Simulation summary

At the TASK on r²SCAN geometries level, heavily Se-doped InN (P6₃mc) at a doping level of 8.9×10²⁰ cm⁻³ (2.78% of N replaced) (without spin-orbit coupling, periodic arrangement of neutral dopant atoms, undoped bulk r2SCAN cell dimensions) (remark: the same calculation in HSE06 missed its lab check) shows an optical effective mass for E ∥ c (pure host, rigid bands, equal electron count) of 0.367 m0 and an optical effective mass for E ⊥ c (pure host, rigid bands, equal electron count) of 0.403 m0.

According to LAK on r²SCAN+rVV10 geometries, 2H-WSe2 (P63/mmc) with Zr on 4.17% of the W sites (6.7×10²⁰ cm⁻³) (bulk layered crystal, periodic array of neutral dopants, at the undoped r2SCAN+rVV10 lattice, no spin-orbit coupling) (remark: the same calculation in HSE06 missed its lab check) has a c-axis optical mass m*_opt (undoped host, rigid bands, same hole concentration) of 1.21 m0 and a conductivity effective mass perpendicular to c for the undoped host with rigid bands at the same hole concentration of 0.726 m0.

At the DFT-r2SCAN level, hexagonal InN (P63mc) with Sn substituting for 6.25% of the In atoms (2.0×10²¹ cm⁻³) (without spin-orbit coupling, periodic arrangement of neutral dopant atoms, undoped bulk r2SCAN cell dimensions) (remark: the same calculation in HSE06 missed its lab check) shows an optical effective mass for E ∥ c (pure host, rigid bands, equal electron count) of 0.549 m0 and an optical effective mass for E ⊥ c (pure host, rigid bands, equal electron count) of 0.590 m0.

At the LAK on r²SCAN geometries level, Si3Ge:Bi (P-4m2, [Bi] = 3.8×10²⁰ cm⁻³, 1.04% of Si sites) (ordered alloy host, neutral periodic dopants, site surrounded by 2 Si and 2 Ge, undoped r2SCAN lattice kept, Wyckoff site symmetry mm2, no SOC) (remark: the same calculation in HSE06 missed its lab check; another form is close in energy, and other methods may prefer it) shows an optical effective mass for E ∥ c (pure host, rigid bands, equal electron count) of 0.368 m0 and an optical effective mass for E ⊥ c (pure host, rigid bands, equal electron count) of 0.487 m0.

At the DFT-r2SCAN level, wurtzite CdS, space group P6₃mc (No. 186), doped with Cl at 2.78% of the S sites (5.5×10^20 cm^-3) (without spin-orbit coupling, r2SCAN+rVV10 cell size and shape kept as before doping, periodically spaced neutral dopants) (remark: the same calculation in HSE06 missed its lab check) shows an optical effective mass for E ∥ c (pure host, rigid bands, equal electron count) of 0.354 m0 and an optical effective mass for E ⊥ c (pure host, rigid bands, equal electron count) of 0.387 m0.

According to TASK on r²SCAN geometries, anatase TiO2 (I41/amd) with F on 1.56% of the O sites (9.1×10²⁰ cm⁻³) (periodic array of neutral dopants, at the undoped r2SCAN lattice, no spin-orbit coupling) (remark: the same calculation in HSE06 missed its lab check) has an optical effective mass for E ∥ c (pure host, rigid bands, equal electron count) of 6.26 m0 and an optical effective mass for E ⊥ c (pure host, rigid bands, equal electron count) of 0.638 m0.

At the LAK on r²SCAN geometries level, W_Zn-doped Zn2SnO4 (P4122) at 6.25% site fraction, 1.5×10²¹ W/cm³ (neutral dopant in a periodic supercell, site coordinated by 6 O, undoped r2SCAN lattice parameters, site symmetry 2, without SOC) (remark: the same calculation in HSE06 missed its lab check) shows an optical effective mass for E ∥ c (pure host, rigid bands, equal electron count) of 0.460 m0 and an optical effective mass for E ⊥ c (pure host, rigid bands, equal electron count) of 0.470 m0.

According to TASK on r²SCAN geometries, GaAlAs2 (P-4m2) with Cd on 3.12% of the Ga sites (3.4×10²⁰ cm⁻³) (ordered alloy, periodic array of neutral dopants, at the undoped r2SCAN lattice, no spin-orbit coupling) (remark: the same calculation in HSE06 missed its lab check) has a c-axis optical mass m*_opt (undoped host, rigid bands, same hole concentration) of 0.460 m0 and a conductivity effective mass perpendicular to c for the undoped host with rigid bands at the same hole concentration of 0.466 m0.

At the LAK on r²SCAN geometries level, hexagonal GaN (P63mc) with Ti substituting for 6.25% of the Ga atoms (2.7×10²¹ cm⁻³) (dopants neutral and periodically arranged, cell fixed at undoped r2SCAN, Wyckoff site symmetry m, no SOC) (remark: the same calculation in HSE06 missed its lab check; another form is close in energy, and other methods may prefer it; dopant states pin the Fermi level, so the carrier count is an estimate) shows an optical effective mass for E ∥ c (pure host, rigid bands, equal electron count) of 0.261 m0 and an optical effective mass for E ⊥ c (pure host, rigid bands, equal electron count) of 0.290 m0.